First-principles data

S4 Sn1 V1, 2D form, uniaxial strain of +2% in the sheet plane, transverse to the shortest primitive vector, no Poisson relaxation by PBEsol => work function 5.96 eV
Cd2 Mg1 Se3 (P3m1), uniaxially strained by +4.5% along [1-100] by PBEsol => hole eff. mass (directional harmonic avg.) 0.221 m₀, strain energy 7.604 meV atom⁻¹, σ (uniaxial, tension positive) 2.104 GPa